Computed values

Q: What does HSEsol give for the (111) surface of Fe3As (Pm-3m) (4.1 Å film) (remark: doubtful)?
A: The spin polarisation near the Fermi level is -41.94 %.

Q: What does r2SCAN+SOC give for a neutral Ba monovacancy in BaKSb (P31m, no. 157) (calculated in a cell of 27 atoms) (remark: doubtful: the moment doesn't fit the electron count, so bands are partly filled on this k-mesh)?
A: The total magnetic moment per cell is 1.105 Bohr magnetons, the maximum site-projected spin moment is 0.184 Bohr magnetons and the largest magnitude of the atomic orbital moment μ_L is 0.039 Bohr magnetons.

Q: What does hybrid DFT (HSE06) give for RhCs₂F₄Cl₂ (I4/mmm, no. 139)?
A: The volume is 25.0 A^3/atom.

Task: estimate the DFT (r2SCAN) result for InCoTi₂ (C2/m, no. 12).
Answer: unit-cell parameter a 12.54 angstrom, lattice parameter b 3.093 angstrom, c-axis lattice parameter 6.934 angstrom, ρ_calc 6.702 g/cc, mean nearest-neighbor separation 2.450 angstrom and angle β between the conventional lattice vectors a and c 96.85 °

Q: What does DFT (r2SCAN) give for a neutral Ni monovacancy (site 1 of 2) in Ni₆RhFe (P6̄m2, no. 187) (calculated in a cell of 24 atoms)?
A: The mean density of states in a window of roughly ±0.4 eV centred on E_F is 0.905 states/eV per atom, the spin polarisation near the Fermi level is -62.96 %, the total magnetic moment per cell is 25.49 Bohr magnetons and the maximum site-projected spin moment is 3.275 Bohr magnetons.

Q: What does r2SCAN+SOC give for the (110) surface of Li4UO5 (I4/m) (18.9 Å film)?
A: The E_vac − E_VBM is 5.35 eV.

Task: estimate the r2SCAN+D3(BJ) result for a sheet of hafnium triselenide (P2₁/m, no. 11) (N = 2 layers).
Answer: E_vac − E_CBM 4.98 eV

Q: What does DFT (r2SCAN) give for Pd₃Co₅ (P3m1, no. 156)?
A: The net spin moment is 1.30 μB per atom.

Task: estimate the DFT-LDA result for Cu₈As (I4/mmm, no. 139) (remark: doubtful: it includes the strain energy of another functional's geometry).
Answer: E_form 0.05 eV atom⁻¹

Task: estimate the r2SCAN+D3(BJ) result for a sheet of titanium(IV) sulfide (C2/m, no. 12) (1 monolayer).
Answer: E_vac − E_VBM 6.07 eV

Q: What does DFT (r2SCAN) give for a neutral Zr monovacancy in GaTi₃Zr₃Sb₂ (P6̄2m, no. 189) (calculated in a cell of 27 atoms)?
A: The mean radial displacement of the defect's first coordination shell (positive outward) is -0.024 angstrom and the max. displacement of host atoms is 0.088 angstrom.

Task: estimate the r2SCAN+rVV10 result for a neutral O monovacancy (next to 1 Mn and 2 Pd) in PdMnO₄ (C2/m, no. 12) (calculated in a cell of 36 atoms) (remark: not the ground state).
Answer: mean radial displacement of the defect's first coordination shell (positive outward) -0.020 angstrom and max. displacement of host atoms 0.095 angstrom

Q: What does MACE-MPA-0 (machine-learned potential) give for the Al₃NiCoRh (110) surface (P4mm, no. 99) (d_slab = 4.1 Å)?
A: The surface energy γ is 1.87 J/m².

Q: What does hybrid DFT (HSE06) give for the (001) surface of Cu2InSn (Pmmn) (14.2 Å film)?
A: The WF is 3.83 eV.

Q: What does DFT (r2SCAN) give for Fe incorporated on the Ni sublattice in ZnNiRuHf (Pmmm, no. 47) (on 1 of 8 sublattice sites)?
A: The mean density of states in a window of roughly ±0.4 eV centred on E_F is 0.293 states/eV per atom, the spin polarisation near the Fermi level is -18.09 %, the total magnetic moment per cell is 1.777 Bohr magnetons and the maximum site-projected spin moment is 2.313 Bohr magnetons.

Q: What does DFT-LDA give for the (10-10) surface of UPdGa (P-62m) (17.6 Å film)?
A: The net spin moment is 0.74 μB per atom.

Q: What does AM05 give for Ag₅ZrMg₄ (P4/mmm, no. 123)?
A: The mean density of states in a window of roughly ±0.2 eV centred on E_F is 0.471 states/eV per atom.

Task: estimate the DFT (r2SCAN) result for O incorporated on the F sublattice (site 2 of 6) in a sheet of Bi₂ZnF₁₂ (8.33% O doping).
Answer: E_vac − E_VBM 10.22 eV

Q: What does BEEF-vdW give for Hf₂GeN (P6₃/mmc, no. 194) (remark: doubtful: it includes the strain energy of another functional's geometry)?
A: The E_form is -1.05 eV atom⁻¹.

Q: What does DFT (PBEsol) give for the (10-11) surface of BaCa2P2 (P-3m1) (3.6 Å film)?
A: The theoretical E_g is 1.39 eV.

Task: estimate the DFT-LDA result for Al₉W₂Ti (Fmmm, no. 69).
Answer: volume 14.6 A^3/atom

Task: estimate the r2SCAN+D3(BJ) result for a neutral Bi monovacancy (site 2 of 5) in Bi₁₀Te₃ (R3̄m, no. 166) (calculated in a cell of 52 atoms).
Answer: mean density of states in a window of roughly ±0.4 eV centred on E_F 0.245 states/eV per atom

Task: estimate the PET-OMat-S (machine-learned potential) result for a neutral C interstitial in Ta₅Ti₂ (I4/mmm, no. 139) (35-atom host supercell, Ta-rich regime) (remark: doubtful: the cell's symmetry or starting geometry may have kept it from a lower structure).
Answer: energy of formation -0.46 eV

Task: estimate the r2SCAN+SOC result for Ta incorporated on the Nb sublattice (next to 4 C and 2 N) in NbTi₃C₂N₂ (Pm, no. 6) (on 1 of 4 sublattice sites).
Answer: mean density of states in a window of roughly ±0.4 eV centred on E_F 0.346 states/eV per atom

Task: estimate the WC result for B₂NP (Pmc2₁, no. 26) (remark: doubtful: it includes the strain energy of another functional's geometry).
Answer: E_form -0.58 eV atom⁻¹

Q: What does DFT (PBEsol) give for Cu2C2N2SeS (Cm)?
A: The enthalpy of mixing ΔH_mix from the P63mc end members CuCNS and CuCNSe is 1.605 meV/atom and the hole effective mass (harmonic mean over directions) is 0.613 m_e.

Task: estimate the DFT (r2SCAN) result for ordered ZnSnAs₀.₂₅P₁.₂₅Sb₀.₅ (P1, no. 1).
Answer: theoretical E_g 0.57 eV

Task: estimate the SevenNet-0 (machine-learned potential) result for MgRuIn2 (Cmcm).
Answer: lowest zone-centre optic mode frequency (negative when imaginary) 50.55 cm^-1

Task: estimate the DFT (r2SCAN) result for Pt incorporated on the Ni sublattice in Ni₄FeZr (F4̄3m, no. 216) (on 1 of 16 sublattice sites).
Answer: substitution energy -0.67 eV

Q: What does SG4 give for PdCaO₃ (Cmcm, no. 63)?
A: The electron band mass is 0.97 m_e.

Task: estimate the r2SCAN+SOC result for the ZnAgTi₄ (110) surface (P4/mmm, no. 123) (d_slab = 8.3 Å).
Answer: mean density of states in a window of roughly ±0.2 eV centred on E_F 1.416 states/eV per atom

Q: What does vdW-DF3-opt1 give for ordered Sr₀.₅Ca₀.₅ZnSn (C2/m, no. 12)?
A: The volume is 25.2 A^3/atom.